At the DFT-r2SCAN level, CuAg<sub>2</sub>Au<sub>3</sub> (No. 123) shows a spin polarization of the current (negative for minority spin) of 0.00 %, a minimum plasma energy ħω_p over all directions of 7.83 eV, an ω<sub>p</sub> (maximum over directions) of 8.60 eV, a product of bulk resistivity and electron mean free path of 9.2 10⁻¹⁶ Ω m², a ρλ figure of merit along the optimum axis of 8.6 10⁻¹⁶ Ω m² and a resistivity–mean free path product along the least favorable axis of 11.0 10⁻¹⁶ Ω m².

According to DFT-r2SCAN, the (11-26) surface plane of RbPbNb<sub>3</sub>WO<sub>12</sub> (No. 160) (remark: perhaps lowered by a distortion) has a surface energy σ of 0.66 J/m^2.

At the G₀W₀@r2SCAN level, Ba<sub>2</sub>Ti<sub>3</sub>Nb<sub>5</sub>O<sub>12</sub> (No. 99) shows a Fermi-level band narrowing in r2SCAN-based single-shot GW of -8 %, an occupied quasiparticle bandwidth from one-shot GW on r2SCAN of 9.09 eV and a G_0W_0(r²SCAN) QP spectral weight Z at the Fermi energy of 0.64.

According to GW (G₀W₀@r2SCAN), bismuth iodate sulfate (Bi(IO<sub>3</sub>)(SO<sub>4</sub>)) (No. 14) (start: r²SCAN) has a calculated VBM–CBM gap of 5.26 eV.

At the DFT-r2SCAN level, the (3-1-21) surface of Mn3FeSi4 (R3) shows a surface energy σ of 1.89 J/m^2.

At the B3LYP level, NaScTi<sub>15</sub>O<sub>32</sub> (No. 6) shows an E<sub>form</sub> of -3.37 eV atom⁻¹.

At the DFT-r2SCAN level, the (001) surface plane of Ba<sub>6</sub>Pb<sub>10</sub>Zr<sub>5</sub>O<sub>16</sub>Se<sub>4</sub>S<sub>6</sub> (No. 139) shows a surface energy σ of 0.22 J/m^2.

According to Boltzmann equation in the hybrid HSE06, MgGa<sub>2</sub>GeN<sub>4</sub> (No. 121) (temperature: 300) has a HSE06-BTE ⟨κ<sub>l</sub>⟩ at 300 K of 92.92 W/m·K, a phonon thermal conductivity κ<sub>ph</sub> in the direction where it is lowest, from the Boltzmann equation with HSE06 at 300 K of 92.41 W/m·K, a ratio of maximum to minimum directional lattice thermal conductivity at 300 K from the Boltzmann transport equation with HSE06 of 1.02, a mode-averaged relative phonon linewidth ⟨Γ/ω⟩ (HSE06 + BTE, 300 K) of 0.41 % and a fractional contribution of the wave-like channel to κ<sub>ph</sub> at T = 300 K (BTE, HSE06 force constants) of 0.15 %.

According to DFT-r2SCAN, LiMg<sub>5</sub>B<sub>10</sub>C<sub>2</sub> (No. 38) has a magnetic moment of 0.00 Bohr magnetons per atom.

At the r2SCAN+rVV10 level, ZnIn<sub>2</sub>P<sub>4</sub> (No. 122) shows an E<sub>form</sub> of -0.23 eV atom⁻¹.

According to DFT-r2SCAN, B2Co2Ho (I4/mmm, #139) has a phonon-limited electrical resistivity at 300 K in the lowest-resistivity direction of 9.23 μΩ cm, a resistivity anisotropy ρ<sub>max</sub>/ρ<sub>min</sub> of 1.58, a r2SCAN electron-phonon resistivity at 77 K in the Ziman approximation of 1.27 μΩ cm, a temperature coefficient of resistivity (TCR) due to electron-phonon scattering at 300 K, calculated with r2SCAN of 0.433 % per K, a Drude momentum relaxation time at T = 300 K calculated with r²SCAN of 19.9 fs and a Drude plasma frequency calculated with r2SCAN of 4.49 eV.

According to DFT-HSE06, In3BO3 (P63/m) has a calculated VBM–CBM gap of 0.00 eV.

At the DFT-r2SCAN level, the (21-31) surface plane of Hf<sub>2</sub>IrAl<sub>3</sub> (No. 166) shows a surface energy σ of 2.15 J/m^2.

According to DFT-r2SCAN, Hf<sub>2</sub>CdN (No. 194) has an incompressibility of 144 GPa.

At the DFT-r2SCAN level, Gd<sub>2</sub>RuN<sub>3</sub> (No. 71) shows a density of 9.33 g/cm^3, an E<sub>hull</sub> (compound itself excluded from the hull) of 19 meV per atom, an atomisation energy per atom of 5.95 eV atom⁻¹ and an electronic DOS g(E<sub>F</sub>) of 0.41 per eV per atom.

At the r2SCAN+rVV10 level, InGaSb<sub>2</sub> (No. 122) shows an incompressibility of 51 GPa.

At the r2SCAN+rVV10 level, Sr<sub>2</sub>Dy<sub>2</sub>CuAuTe<sub>6</sub> (No. 11) shows an E<sub>form</sub> of -1.40 eV atom⁻¹.

According to DFT-r2SCAN, Ra<sub>2</sub>Ni<sub>2</sub>Cu (No. 164) has a mean atomic volume of 29.5 Å^3/atom.

According to DFT-r2SCAN, the (013) surface plane of Tm<sub>3</sub>Mg<sub>11</sub> (No. 71) has a surface energy σ of 0.89 J/m^2.

At the DFT-PBEsol level, NiBe2Al4 (Cmcm) shows an E<sub>form</sub> of -0.14 eV atom⁻¹.

According to r2SCAN+DMFT on the frontier bands at 600 K, paramagnetic, Ge<sub>2</sub>VO<sub>6</sub> (No. 136) (bands: r2scan, kelvin: 600) has a paramagnetic gap from DMFT on the frontier bands of 2.6 eV and a persistent local magnetic moment along one axis in the paramagnetic state (frontier-band DMFT) of 1 Bohr magnetons.

At the DFT-r2SCAN level, the (01-15) surface plane of Ra<sub>3</sub>PbO (No. 148) shows a surface energy σ of 0.15 J/m^2.

According to r2SCAN+U, AgCu<sub>3</sub>O<sub>2</sub> (No. 166) (temperature: 300) has a lattice thermal conductivity along the most conductive direction at 300 K (BTE, r2SCAN+U) of 3.21 W/m·K, a κ<sub>l</sub>,avg (300 K, isotopically pure, BTE, r²SCAN+U) of 2.48 W/m·K, a Γ<sub>4ph</sub>/Γ<sub>total</sub> of heat-carrying phonons at 300 K (r2SCAN+U, BTE) of 21.0 %, a thermal-conductivity-weighted median phonon mean free path Λ<sub>50</sub> at 300 K (Boltzmann transport, r2SCAN with Hubbard U) of 5.3 nm, a κ<sub>L</sub> along a at 300 K (BTE, r2SCAN+U) of 2.10 W/m·K and a r2SCAN+U phonon thermal conductivity in the b direction at 300 K from the Boltzmann transport equation of 2.10 W/m·K.

According to DFT-r2SCAN, the (112) surface of Zn2GaTaN4 (I-4) (remark: may be polar) has a surface energy σ of 2.07 J/m^2.